| Crystal | Symmetry | System | Functional | Volume [Å³ per atom] |
|---|---|---|---|---|
| Ga₄TeSe₃ | P3m1 | - | r2SCAN+rVV10 | 26.0 |
| Cd₂RbCsF₆ | Fm3̄m | -2% uniaxial strain along [111] | PET-OMat-S (machine-learned potential) | 18.5 |